Calculated properties

At the DFT-HSE06 level, FeGe2 (iron germanide) in I4/mcm (remark: doubtful; without LO-TO splitting) shows a maximum zone-center phonon frequency (no LO-TO splitting) of 274 cm⁻¹.